Computed values

Q: What does GGA-PBEsol give for the (100) surface plane of BiS3Sc (P21/m, No. 11) (12.2 Å film)?
A: The ionisation energy is 6.63 eV.

Q: What does WC give for the (10-10) surface plane of As2BiY3 (P-3m1, No. 164) (7.2 Å film)?
A: The ionisation energy is 3.91 eV.